Simulation summary

Compound, Space group, Theory, Enthalpy of mixing ΔH_mix from the R3m end members Ga₃AlAs₃Sb and Ga₃AlP₃Sb [meV atom⁻¹]
AlGa₃AsP₂Sb, "Cm, monoclinic", GFN1-xTB (tight binding), -15.73